Relaxed structures from a DFT study of Nb at the coincidence interface of Rh(111) with β-Si3N4(0001)

They can include metastable forms and reference structures, such as a clean host or a free molecule. Learned potentials proposed many of the starting structures, and made any amorphous part.

A periodic cell (N96NbRh124Si72), relaxed in r2SCAN with the first 67 atoms held:
293
Lattice="13.4368 0 0 -6.7184 11.6366 0 0 0 22.7301" pbc="T T T"
Rh 10.272 2.327 1.402
Rh 6.217 4.758 1.366
Rh -0.51 6.887 1.366
Rh 3.595 9.337 1.402
Rh -5.709 11.634 1.366
Rh -0.433 11.614 1.402
Rh -0.466 2.345 1.535
Rh 4.921 2.306 1.535
Rh 8.904 4.659 1.485
Rh 2.261 6.991 1.535
Rh -1.768 9.264 1.485
Rh 6.298 9.356 1.485
Rh 11.728 0.051 1.618
Rh 7.529 2.377 1.618
Rh 0.896 9.215 1.618
Rh 3.647 0.031 1.661
Rh 8.957 0.002 1.681
Rh 2.267 2.318 1.717
Rh -1.8 4.586 1.661
Rh 0.871 4.637 1.717
Rh 3.578 4.687 1.717
Rh -3.114 6.835 1.651
Rh 4.869 7.025 1.661
Rh 7.474 7.039 1.651
Rh -4.362 9.404 1.651
N 11.208 1.064 20.898
N 2.041 1.397 20.892
N 6.912 1.42 20.898
N 4.489 4.951 20.892
N 0.186 5.294 20.892
N 8.804 5.269 20.897
N -2.246 8.872 20.897
N 6.876 9.138 20.897
N 2.033 9.158 20.898
Si 5.164 1.6 20.961
Si -1.199 2.488 20.961
Si 9.484 3.67 20.998
Si -1.53 5.523 21.014
Si 5.545 6.323 21.014
Si 2.751 7.554 20.961
Si 5.152 9.348 20.998
Si -1.201 10.26 20.998
Si -4.018 11.432 21.014
N -2.229 3.908 21.07
N 4.496 7.736 21.07
N -2.269 11.634 21.07
N 2.239 3.881 22.198
N 8.957 0.002 22.286
Si 10.708 0.246 22.33
Si 7.87 1.396 22.33
Si 1.521 2.25 22.301
N -0.155 2.424 22.279
N 4.697 2.535 22.279
Si 4.01 4.075 22.301
Si 1.185 5.318 22.301
N 2.175 6.682 22.279
N -4.48 7.76 22.282
Si 1.574 10 22.33
N 9.006 2.753 22.417
Si 8.342 6.039 22.371
N 6.59 6.101 22.415
N -1.86 6.539 22.415
Si -2.683 8.087 22.371
Si 7.775 9.152 22.371
N 4.597 10.22 22.417
N -0.169 10.305 22.417
N -4.733 10.638 22.415
Rh 6.293 1.539 3.69
Rh 11.624 1.555 3.689
Rh -3.095 8.526 3.75
Rh 2.261 8.566 3.686
Rh 0.891 1.54 3.768
Rh 3.644 1.557 3.828
Rh 8.962 1.57 3.795
Rh -0.464 3.846 3.825
Rh 4.96 3.886 3.762
Rh 7.614 3.895 3.804
Rh 10.303 3.866 3.798
Rh -1.775 6.201 3.79
Rh 0.891 6.238 3.766
Rh 6.262 6.21 3.795
Rh 8.934 6.193 3.753
Rh 3.569 6.253 3.824
Rh -0.448 8.532 3.8
Rh 4.921 8.559 3.792
Rh 7.619 8.576 3.751
Rh -4.463 10.884 3.791
Rh -1.761 10.872 3.795
Rh 0.894 10.863 3.802
Rh 3.601 10.864 3.797
Rh 6.298 10.871 3.797
Rh 2.248 3.882 3.87
Rh 10.329 0.782 5.946
Rh -0.416 5.451 5.948
Rh -4.465 7.77 5.886
Rh -0.44 0.794 5.963
Rh 2.243 0.797 5.954
Rh 4.965 0.8 5.978
Rh 7.636 0.801 5.964
Rh -1.774 3.097 5.979
Rh 0.893 3.118 6.01
Rh 3.605 3.094 6.013
Rh 6.287 3.1 5.981
Rh 8.98 3.124 5.99
Rh -3.128 5.443 5.964
Rh 4.934 5.42 5.952
Rh 7.617 5.438 5.966
Rh 2.264 5.458 6.003
Rh -1.77 7.766 5.966
Rh 0.918 7.778 5.959
Rh 3.577 7.786 5.98
Rh 6.288 7.776 5.962
Rh -5.804 10.106 5.967
Rh -3.114 10.093 5.966
Rh -0.443 10.105 5.987
Rh 2.234 10.104 5.961
Rh 4.947 10.088 5.98
Rh 0.895 0.023 8.131
Rh 3.593 0.039 8.111
Rh 10.37 2.322 8.139
Rh 6.292 4.643 8.139
Rh -1.73 4.69 8.099
Rh -3.151 7.019 8.138
Rh -0.403 7.024 8.133
Rh 4.934 6.959 8.092
Rh 7.671 7.02 8.133
Rh -4.454 9.275 8.133
Rh 3.566 9.321 8.126
Rh 6.316 0.04 8.171
Rh 8.967 0.012 8.182
Rh 2.248 2.335 8.162
Rh 7.66 2.378 8.176
Rh 0.916 4.687 8.159
Rh 3.604 4.657 8.15
Rh 9.011 4.683 8.176
Rh 6.283 9.291 8.175
Rh -1.787 9.357 8.18
Rh 0.873 9.359 8.155
Rh 4.972 11.626 8.154
Rh -0.406 2.341 8.271
Rh 4.946 2.351 8.273
Rh 2.242 6.988 8.254
Rh 6.341 6.224 10.186
Rh -1.786 6.312 10.198
Rh -4.494 10.816 10.179
Rh 6.406 1.638 10.348
Rh 9.02 1.618 10.319
Rh 2.261 3.89 10.29
Rh 10.508 3.887 10.292
Rh 4.83 8.427 10.276
Rh 2.136 8.655 10.3
Rh 3.622 10.819 10.313
Rh -1.787 11.005 10.317
Rh 11.676 1.43 10.353
Rh -0.455 8.656 10.377
Rh 0.961 1.485 10.506
Rh 3.574 1.703 10.493
Rh -0.272 3.845 10.523
Rh 4.976 3.971 10.501
Rh 7.695 3.952 10.47
Rh 3.491 6.112 10.477
Rh 0.835 6.249 10.532
Rh 9.009 6.226 10.453
Rh 7.605 8.513 10.469
Rh -3.123 8.566 10.465
Rh 6.317 10.803 10.455
Nb 1.285 11.181 11.221
N 2.079 1.361 12.29
Si 5.098 1.48 12.325
Si 9.304 3.668 12.306
N 4.479 4.993 12.269
N 0.132 5.268 12.281
N 8.601 5.251 12.269
Si -1.594 5.564 12.321
Si 5.542 6.373 12.299
Si 2.73 7.537 12.307
N 6.94 9.261 12.295
Si 5.232 9.492 12.31
Si -4.046 11.358 12.321
N 6.827 1.106 12.365
N 11.249 1.211 12.393
Si -1.191 2.589 12.362
N 11.067 3.95 12.386
N 4.514 7.849 12.366
N -2.316 8.707 12.351
N 2.015 9.144 12.351
Si -1.227 9.999 12.359
N -2.262 11.457 12.398
N 2.189 11.588 13.489
Si 10.713 0.227 13.647
N 2.244 3.872 13.59
Si 7.863 1.39 13.706
Si 1.548 2.275 13.675
N 4.708 2.454 13.72
N 8.849 2.817 13.749
Si 3.978 4.064 13.652
Si 1.185 5.264 13.671
Si 8.181 6.139 13.696
N 2.21 6.693 13.741
N 8.896 7.724 13.694
Si 7.908 9.163 13.717
N -0.183 2.511 13.774
N -2.061 6.338 13.799
N 6.469 6.344 13.764
Si -2.812 7.896 13.754
Si 1.509 9.932 13.761
N -0.227 10.085 13.789
N 4.704 10.275 13.756
N -4.516 10.566 13.789
N 2.003 1.415 15.149
N 4.471 4.889 15.137
N 11.161 1.029 15.153
N 6.926 1.393 15.175
Si 5.178 1.594 15.175
Si -1.22 2.443 15.177
Si 9.414 3.68 15.176
N 11.169 3.856 15.156
N 0.212 5.299 15.15
N 8.684 5.276 15.152
Si -1.543 5.465 15.199
Si 5.486 6.327 15.185
Si 2.719 7.541 15.183
N 4.456 7.754 15.154
N -2.28 8.771 15.192
N 2.009 9.15 15.206
N 6.918 9.182 15.172
Si 5.175 9.367 15.179
Si -1.242 10.182 15.207
Si -4.007 11.441 15.194
N -2.253 11.624 15.162
Si 10.691 0.178 16.594
Si 7.908 1.409 16.609
Si 1.515 2.259 16.593
N -0.239 2.424 16.614
N 4.706 2.457 16.608
N 8.927 2.84 16.625
N 2.225 3.867 16.579
Si 3.974 4.059 16.588
Si 1.185 5.284 16.596
Si 8.225 6.136 16.602
N -2.021 6.327 16.641
N 6.474 6.312 16.624
N 2.218 6.71 16.62
N 8.935 7.743 16.616
Si -2.756 7.929 16.631
Si 7.901 9.167 16.612
Si 1.509 10.017 16.625
N -0.242 10.183 16.636
N 4.698 10.214 16.625
N -4.511 10.601 16.637
N 2.222 11.623 16.56
N 11.197 1.018 18.038
N 1.991 1.404 18.038
N 6.932 1.43 18.047
N 4.487 4.9 18.033
N 0.21 5.313 18.043
N 8.709 5.28 18.045
Si 5.176 1.602 18.059
Si -1.213 2.451 18.06
Si 9.441 3.682 18.074
N 11.187 3.872 18.086
Si -1.542 5.483 18.092
Si 5.512 6.331 18.082
Si 2.724 7.557 18.062
N 4.471 7.751 18.084
N -2.238 8.781 18.061
N 1.991 9.163 18.055
N 6.925 9.191 18.055
Si 5.176 9.36 18.077
Si -1.217 10.212 18.087
Si -4.005 11.436 18.087
N -2.254 11.629 18.087
Si 10.702 0.181 19.483
Si 7.92 1.422 19.483
Si 1.519 2.265 19.476
N -0.232 2.446 19.489
N 4.705 2.457 19.49
N 8.957 2.841 19.524
N 2.235 3.876 19.487
Si 3.987 4.064 19.477
Si 1.197 5.3 19.478
Si 8.251 6.14 19.491
N 6.502 6.314 19.527
N -2.014 6.353 19.534
N 2.231 6.724 19.494
N 8.951 7.753 19.516
Si -2.74 7.954 19.504
Si 7.905 9.168 19.495
Si 1.518 10.029 19.488
N -0.23 10.218 19.525
N 4.692 10.21 19.523
N -4.508 10.597 19.534
N 2.233 11.635 19.498

A periodic cell (N96NbRh124Si72), relaxed in r2SCAN with the first 67 atoms held:
293
Lattice="13.4368 0 0 -6.7184 11.6366 0 0 0 22.7301" pbc="T T T"
Rh 10.272 2.327 1.402
Rh 6.217 4.758 1.366
Rh -0.51 6.887 1.366
Rh 3.595 9.337 1.402
Rh -5.709 11.634 1.366
Rh -0.433 11.614 1.402
Rh -0.466 2.345 1.535
Rh 4.921 2.306 1.535
Rh 8.904 4.659 1.485
Rh 2.261 6.991 1.535
Rh -1.768 9.264 1.485
Rh 6.298 9.356 1.485
Rh 11.728 0.051 1.618
Rh 7.529 2.377 1.618
Rh 0.896 9.215 1.618
Rh 3.647 0.031 1.661
Rh 8.957 0.002 1.681
Rh 2.267 2.318 1.717
Rh -1.8 4.586 1.661
Rh 0.871 4.637 1.717
Rh 3.578 4.687 1.717
Rh -3.114 6.835 1.651
Rh 4.869 7.025 1.661
Rh 7.474 7.039 1.651
Rh -4.362 9.404 1.651
N 11.208 1.064 20.898
N 2.041 1.397 20.892
N 6.912 1.42 20.898
N 4.489 4.951 20.892
N 0.186 5.294 20.892
N 8.804 5.269 20.897
N -2.246 8.872 20.897
N 6.876 9.138 20.897
N 2.033 9.158 20.898
Si 5.164 1.6 20.961
Si -1.199 2.488 20.961
Si 9.484 3.67 20.998
Si -1.53 5.523 21.014
Si 5.545 6.323 21.014
Si 2.751 7.554 20.961
Si 5.152 9.348 20.998
Si -1.201 10.26 20.998
Si -4.018 11.432 21.014
N -2.229 3.908 21.07
N 4.496 7.736 21.07
N -2.269 11.634 21.07
N 2.239 3.881 22.198
N 8.957 0.002 22.286
Si 10.708 0.246 22.33
Si 7.87 1.396 22.33
Si 1.521 2.25 22.301
N -0.155 2.424 22.279
N 4.697 2.535 22.279
Si 4.01 4.075 22.301
Si 1.185 5.318 22.301
N 2.175 6.682 22.279
N -4.48 7.76 22.282
Si 1.574 10 22.33
N 9.006 2.753 22.417
Si 8.342 6.039 22.371
N 6.59 6.101 22.415
N -1.86 6.539 22.415
Si -2.683 8.087 22.371
Si 7.775 9.152 22.371
N 4.597 10.22 22.417
N -0.169 10.305 22.417
N -4.733 10.638 22.415
Rh 6.279 1.544 3.688
Rh 11.611 1.561 3.685
Rh 8.922 6.194 3.749
Rh -3.108 8.526 3.747
Rh 2.243 8.565 3.697
Rh 7.601 8.578 3.747
Rh 0.876 1.539 3.758
Rh 3.623 1.564 3.82
Rh 8.949 1.575 3.793
Rh -0.476 3.849 3.828
Rh 4.945 3.889 3.764
Rh 7.597 3.898 3.806
Rh 10.291 3.868 3.805
Rh -1.788 6.202 3.792
Rh 0.874 6.237 3.757
Rh 6.246 6.211 3.791
Rh 3.553 6.254 3.821
Rh -0.458 8.531 3.808
Rh 4.901 8.555 3.792
Rh -4.48 10.886 3.787
Rh -1.778 10.879 3.794
Rh 0.878 10.864 3.795
Rh 3.584 10.868 3.797
Rh 6.279 10.874 3.801
Rh 2.234 3.888 3.868
Rh 2.215 0.806 5.947
Rh 8.947 7.774 5.878
Rh 4.939 0.809 5.978
Rh 7.608 0.804 5.951
Rh 10.296 0.779 5.954
Rh 12.966 0.8 5.963
Rh 0.869 3.119 6.006
Rh 3.58 3.101 6.007
Rh 6.265 3.107 5.984
Rh 8.955 3.131 5.991
Rh 11.633 3.092 5.992
Rh 4.91 5.429 5.955
Rh 7.594 5.443 5.965
Rh 10.286 5.45 5.966
Rh -0.435 5.455 5.955
Rh 2.241 5.454 5.992
Rh -1.792 7.768 5.97
Rh 0.893 7.784 5.986
Rh 3.548 7.79 5.988
Rh 6.26 7.78 5.959
Rh -5.829 10.109 5.963
Rh -3.146 10.097 5.957
Rh -0.485 10.111 5.97
Rh 2.208 10.095 5.954
Rh 4.936 10.098 5.955
Rh 0.86 0.024 8.121
Rh 3.542 0.048 8.089
Rh 8.936 0.021 8.125
Rh 6.242 0.071 8.139
Rh -1.758 4.687 8.098
Rh 6.261 4.653 8.14
Rh -3.187 7.025 8.133
Rh -0.444 7.018 8.142
Rh 4.902 6.972 8.095
Rh 7.638 7.027 8.122
Rh -4.496 9.282 8.126
Rh 2.218 2.346 8.167
Rh 10.319 2.324 8.157
Rh 7.636 2.391 8.192
Rh 0.892 4.688 8.159
Rh 3.575 4.676 8.172
Rh 8.981 4.69 8.18
Rh 3.532 9.314 8.157
Rh 6.242 9.287 8.179
Rh -1.844 9.356 8.17
Rh 0.831 9.353 8.23
Rh 4.932 11.61 8.152
Rh -0.437 2.338 8.256
Rh 4.902 2.371 8.274
Rh 2.224 6.996 8.296
Rh 6.319 6.235 10.175
Rh -1.845 6.277 10.189
Rh -4.534 10.822 10.171
Rh 8.98 1.602 10.333
Rh 2.217 3.901 10.299
Rh 10.464 3.863 10.289
Rh 4.777 8.421 10.318
Rh 3.536 10.861 10.274
Rh -1.871 11.046 10.284
Rh 0.825 10.979 10.346
Rh 11.641 1.439 10.354
Rh 6.349 1.711 10.379
Nb 2.025 8.681 10.396
Rh 6.223 10.805 10.397
Rh 0.924 1.467 10.516
Rh 3.538 1.73 10.529
Rh -0.32 3.795 10.486
Rh 4.967 3.976 10.49
Rh 7.673 3.966 10.493
Rh 0.765 6.225 10.502
Rh 8.98 6.224 10.463
Rh 7.604 8.526 10.469
Rh -3.218 8.57 10.477
Rh -0.57 8.589 10.458
Rh 3.41 6.143 10.555
N 2.094 1.345 12.278
Si 9.324 3.649 12.323
N 4.502 4.995 12.288
N 8.624 5.233 12.274
N 0.163 5.277 12.297
Si -1.557 5.535 12.312
Si 5.635 6.326 12.319
N -2.148 8.699 12.273
N 7.013 9.217 12.312
Si 5.322 9.467 12.326
Si -1.111 10.085 12.319
Si -4.016 11.341 12.312
N 11.248 1.191 12.388
N 6.794 1.278 12.379
Si 5.097 1.514 12.373
Si -1.177 2.56 12.368
N 11.089 3.93 12.379
N 4.649 7.811 12.427
N 2.14 8.948 12.4
N -2.233 11.469 12.384
Si 2.923 7.402 12.473
N 2.256 3.853 13.589
N 2.263 11.578 13.605
Si 10.721 0.214 13.67
Si 7.896 1.337 13.673
Si 1.574 2.255 13.676
Si 3.985 4.068 13.676
Si 1.201 5.236 13.697
Si 8.254 6.134 13.709
N -4.448 7.721 13.667
Si -2.712 7.901 13.704
Si 7.974 9.142 13.727
Si 1.603 9.948 13.7
N 4.753 10.264 13.746
N -0.159 2.49 13.77
N 4.666 2.455 13.764
N 8.888 2.79 13.753
N -2.018 6.323 13.783
N 6.539 6.315 13.791
N 2.291 6.601 13.844
N -0.146 10.109 13.752
N -4.462 10.552 13.787
N 11.21 1.02 15.163
N 2.024 1.396 15.151
N 6.953 1.385 15.166
Si 5.212 1.592 15.185
Si -1.188 2.433 15.183
Si 9.444 3.656 15.175
N 11.2 3.845 15.153
N 4.506 4.885 15.152
N 0.23 5.284 15.166
N 8.74 5.269 15.162
Si -1.522 5.454 15.196
Si 5.527 6.318 15.198
Si 2.748 7.539 15.236
N 4.492 7.745 15.172
N -2.214 8.766 15.157
N 2.039 9.141 15.194
N 6.961 9.165 15.168
Si 5.213 9.36 15.177
Si -1.173 10.182 15.174
Si -3.961 11.431 15.194
N -2.209 11.615 15.151
Si 10.716 0.175 16.596
Si 7.929 1.397 16.602
Si 1.54 2.251 16.593
N -0.211 2.425 16.62
N 4.727 2.45 16.617
N 8.949 2.832 16.628
N 2.25 3.861 16.581
Si 4.001 4.053 16.595
Si 1.206 5.276 16.609
Si 8.262 6.131 16.605
N -1.998 6.325 16.632
N 6.508 6.305 16.637
N -4.467 7.741 16.603
Si -2.719 7.932 16.604
Si 7.932 9.161 16.614
Si 1.543 10.012 16.611
N -0.209 10.18 16.627
N 4.729 10.21 16.621
N -4.476 10.593 16.637
N 2.251 11.618 16.592
N 2.235 6.704 16.656
N 11.218 1.016 18.042
N 2.007 1.398 18.042
N 6.949 1.427 18.046
N 4.506 4.897 18.039
N 0.222 5.306 18.048
N -2.217 8.778 18.046
Si 5.196 1.597 18.063
Si -1.195 2.45 18.06
Si 9.456 3.676 18.074
N -2.235 3.87 18.085
N 8.731 5.279 18.052
Si -1.53 5.482 18.088
Si 5.531 6.328 18.087
Si 2.739 7.558 18.083
N 4.488 7.748 18.093
N 2.009 9.162 18.058
N 6.945 9.187 18.052
Si 5.194 9.357 18.075
Si -1.194 10.21 18.073
Si -3.984 11.432 18.088
N -2.235 11.625 18.086
Si 10.71 0.18 19.48
Si 7.928 1.42 19.483
Si 1.526 2.263 19.475
N -0.223 2.447 19.494
N 4.712 2.454 19.491
N 8.964 2.839 19.526
N 2.243 3.874 19.49
Si 3.996 4.061 19.477
Si 1.204 5.297 19.482
Si 8.261 6.141 19.491
N 6.512 6.313 19.534
N -2.006 6.353 19.531
N 2.237 6.72 19.506
N -4.476 7.754 19.513
Si -2.729 7.956 19.492
Si 7.913 9.166 19.497
Si 1.525 10.03 19.484
N -0.223 10.216 19.524
N 4.702 10.209 19.521
N -4.499 10.595 19.535
N 2.242 11.634 19.509

A slab (N96NbRh124Si72), relaxed in r2SCAN with the first 67 atoms held:
293
Lattice="13.4368 0 0 -6.7184 11.6366 0 0 0 34" pbc="T T F"
N 11.208 1.063 15.329
N 2.041 1.396 15.323
N 6.912 1.42 15.329
N 4.489 4.951 15.323
N 0.187 5.293 15.323
N 8.804 5.268 15.328
N -2.246 8.872 15.328
N 6.876 9.137 15.328
N 2.033 9.157 15.329
Si 5.164 1.599 15.392
Si -1.199 2.487 15.392
Si 9.484 3.669 15.429
Si -1.53 5.523 15.445
Si 5.546 6.323 15.445
Si 2.751 7.554 15.392
Si 5.152 9.348 15.429
Si -1.201 10.26 15.429
Si -4.018 11.432 15.445
N -2.229 3.907 15.501
N 4.496 7.736 15.501
N -2.269 11.634 15.501
N 2.239 3.88 16.629
N 8.957 0.001 16.717
Si 1.521 2.249 16.732
N -0.155 2.424 16.71
N 4.697 2.535 16.71
Si 4.01 4.074 16.732
Si 1.185 5.317 16.732
N 2.175 6.682 16.71
N -4.48 7.759 16.713
Si 10.708 0.245 16.761
Si 7.87 1.396 16.761
N 9.006 2.753 16.848
Si 8.342 6.039 16.802
N 6.59 6.101 16.846
N -1.86 6.539 16.846
Si -2.683 8.087 16.802
Si 7.775 9.151 16.802
Si 1.574 9.999 16.761
N 4.597 10.22 16.848
N -0.169 10.304 16.848
N -4.733 10.638 16.846
Rh 6.217 4.757 18.527
Rh -0.51 6.887 18.527
Rh -5.709 11.633 18.527
Rh 10.272 2.327 18.563
Rh 8.904 4.658 18.646
Rh -1.767 9.263 18.646
Rh 3.595 9.336 18.563
Rh 6.298 9.356 18.646
Rh -0.433 11.614 18.563
Rh -0.466 2.344 18.696
Rh 4.921 2.306 18.696
Rh 2.261 6.99 18.696
Rh 3.647 0.03 18.823
Rh 8.957 0.001 18.842
Rh 11.728 0.05 18.779
Rh 7.529 2.376 18.779
Rh -1.799 4.586 18.823
Rh -3.114 6.835 18.813
Rh 4.869 7.025 18.823
Rh 7.474 7.038 18.813
Rh 0.896 9.214 18.779
Rh -4.362 9.404 18.813
Rh 2.267 2.317 18.878
Rh 0.871 4.637 18.878
Rh 3.578 4.686 18.878
N 4.478 -0.001 6.502
N 11.195 3.881 6.502
N 4.48 7.76 6.501
N 11.188 1.04 6.701
N 2.023 1.425 6.703
N 6.942 1.414 6.7
N 4.473 4.921 6.703
N 0.22 5.294 6.703
N 8.74 5.308 6.707
N -2.248 8.797 6.707
N 2.022 9.186 6.7
N 6.943 9.172 6.708
Si 5.36 1.446 6.943
Si 12.006 2.394 6.943
Si 2.786 7.801 6.943
Si 2.786 0.04 6.952
Si 9.504 3.922 6.951
Si -1.36 5.326 6.951
Si 5.29 6.275 6.951
Si 5.361 9.204 6.95
Si -1.43 10.151 6.951
N 8.957 0.001 8.093
Si 10.697 0.184 8.064
Si 7.928 1.417 8.064
Si 1.528 2.28 8.065
N 2.239 3.88 8.095
Si 3.98 4.065 8.064
Si 1.208 5.296 8.064
Si 8.245 6.16 8.071
N -4.48 7.759 8.101
Si -2.739 7.942 8.071
Si 7.928 9.174 8.071
Si 1.527 10.039 8.064
N 4.666 2.421 8.159
N -0.239 2.508 8.159
N 9.007 2.833 8.166
N -2.054 6.3 8.169
N 6.48 6.388 8.169
N 2.289 6.712 8.159
N 4.667 10.179 8.166
N -0.239 10.265 8.166
N -4.429 10.59 8.169
N 4.478 0.001 9.572
N 11.225 0.995 9.583
N 1.966 1.418 9.584
N 6.963 1.469 9.583
Si 5.214 1.614 9.627
Si -1.211 2.437 9.627
Si 9.432 3.711 9.636
N -2.241 3.88 9.572
N 4.508 4.875 9.584
N 0.243 5.347 9.584
N 8.684 5.298 9.59
Si -1.506 5.494 9.64
Si 5.509 6.316 9.639
Si 2.713 7.59 9.627
N 4.479 7.759 9.572
N -2.211 8.753 9.59
N 1.965 9.177 9.583
N 6.963 9.226 9.59
Si 5.214 9.372 9.636
Si -1.211 10.194 9.637
Si -4.005 11.467 9.64
N 8.957 0.001 11.033
Si 10.702 0.186 11.025
Si 7.925 1.42 11.024
Si 1.527 2.274 11.025
N 2.239 3.88 11.037
Si 3.985 4.067 11.025
Si 1.204 5.299 11.025
Si 8.246 6.154 11.033
N -4.479 7.759 11.043
Si -2.735 7.946 11.033
Si 7.923 9.177 11.033
Si 1.526 10.034 11.025
N -0.227 2.453 11.051
N 4.707 2.458 11.05
N 8.956 2.85 11.064
N -2.012 6.339 11.068
N 6.493 6.332 11.067
N 2.236 6.729 11.05
N -0.227 10.212 11.064
N 4.707 10.215 11.064
N -4.483 10.606 11.068
N 4.475 -0.001 12.517
N 11.213 1.024 12.472
N 1.995 1.408 12.473
N 6.943 1.444 12.472
Si 5.189 1.607 12.495
Si -1.205 2.461 12.495
Si 9.451 3.693 12.513
N -2.24 3.884 12.517
N 4.501 4.905 12.473
N 0.22 5.327 12.473
N 8.72 5.291 12.48
Si -1.53 5.494 12.521
Si 5.521 6.337 12.521
Si 2.732 7.572 12.495
N 4.481 7.757 12.517
N -2.224 8.787 12.48
N 1.997 9.173 12.472
N 6.939 9.198 12.48
Si 5.189 9.364 12.513
Si -1.205 10.22 12.513
Si -3.993 11.446 12.521
N 8.957 0.001 13.94
Si 10.706 0.185 13.911
Si 7.924 1.424 13.911
Si 1.523 2.269 13.908
N -0.227 2.453 13.924
N 4.707 2.458 13.924
N 2.239 3.88 13.928
Si 3.992 4.066 13.909
Si 1.202 5.305 13.908
Si 8.258 6.146 13.924
N 2.235 6.729 13.924
N -4.48 7.759 13.947
Si -2.733 7.96 13.924
Si 7.91 9.171 13.924
Si 1.524 10.032 13.911
N 8.962 2.843 13.956
N 6.509 6.32 13.964
N -2.008 6.358 13.964
N -0.225 10.221 13.956
N 4.697 10.213 13.956
N -4.502 10.599 13.964
Rh 6.271 1.532 20.838
Rh 11.631 1.554 20.837
Rh 2.252 8.541 20.837
Rh 0.889 1.524 20.923
Rh 4.949 3.884 20.922
Rh 0.877 6.219 20.921
Rh 8.921 6.186 20.914
Rh -3.103 8.508 20.913
Rh 7.617 8.57 20.913
Rh 3.63 1.541 20.981
Rh 8.954 1.553 20.962
Rh -0.479 3.837 20.981
Rh 2.238 3.873 21.035
Rh 7.6 3.887 20.969
Rh 10.285 3.851 20.956
Rh -1.785 6.184 20.962
Rh 3.564 6.249 20.981
Rh 6.25 6.204 20.963
Rh -0.452 8.511 20.969
Rh 4.916 8.557 20.952
Rh -4.468 10.874 20.962
Rh -1.765 10.854 20.957
Rh 0.89 10.851 20.961
Rh 3.59 10.857 20.964
Rh 6.288 10.864 20.971
Rh -0.442 0.771 23.142
Rh 2.243 0.775 23.144
Rh 4.943 0.771 23.148
Rh 7.619 0.771 23.133
Rh 10.299 0.764 23.133
Rh 6.267 3.102 23.141
Rh 11.636 3.081 23.15
Rh -0.447 5.419 23.145
Rh 4.92 5.426 23.144
Rh 10.29 5.413 23.133
Rh 0.89 7.749 23.141
Rh 3.574 7.769 23.147
Rh 6.266 7.768 23.131
Rh 8.957 7.752 23.093
Rh -3.121 10.075 23.134
Rh 2.234 10.084 23.135
Rh 0.883 3.097 23.168
Rh 3.588 3.089 23.169
Rh 8.947 3.097 23.153
Rh 2.244 5.438 23.166
Rh 7.595 5.431 23.155
Rh -1.789 7.735 23.155
Rh -5.808 10.091 23.157
Rh -0.446 10.071 23.153
Rh 4.933 10.088 23.154
Rh 0.917 -0.001 25.325
Rh -0.458 2.318 25.316
Rh 2.241 2.325 25.338
Rh 4.933 2.314 25.316
Rh 7.611 2.312 25.339
Rh 10.294 2.315 25.32
Rh 0.898 4.645 25.336
Rh 3.576 4.648 25.335
Rh 8.954 4.647 25.321
Rh -1.783 4.665 25.323
Rh 6.254 4.663 25.324
Rh -3.146 6.974 25.301
Rh -0.455 6.957 25.325
Rh 2.242 6.985 25.314
Rh 4.937 6.961 25.323
Rh 7.617 6.987 25.3
Rh -4.473 9.296 25.303
Rh -1.79 9.302 25.323
Rh 0.901 9.307 25.338
Rh 3.583 9.312 25.32
Rh 6.271 9.306 25.323
Rh -3.157 11.629 25.324
Rh -0.443 11.627 25.32
Rh 4.922 11.635 25.339
Nb 2.238 11.631 25.392
Rh 0.894 1.548 27.476
Rh 3.587 1.545 27.479
Rh 6.274 1.542 27.488
Rh 11.637 1.55 27.488
Rh 8.956 1.552 27.513
Rh -0.455 3.875 27.48
Rh 2.239 3.878 27.494
Rh 4.927 3.876 27.474
Rh 7.605 3.892 27.477
Rh 10.306 3.891 27.475
Rh -1.794 6.207 27.47
Rh 0.896 6.207 27.473
Rh 3.586 6.21 27.478
Rh 6.275 6.204 27.47
Rh 8.956 6.202 27.463
Rh -3.138 8.529 27.464
Rh -0.459 8.516 27.479
Rh 2.243 8.539 27.483
Rh 4.937 8.519 27.476
Rh 7.616 8.528 27.466
Rh -4.483 10.855 27.472
Rh -1.809 10.855 27.475
Rh 0.89 10.855 27.513
Rh 3.589 10.857 27.514
Rh 6.288 10.857 27.477
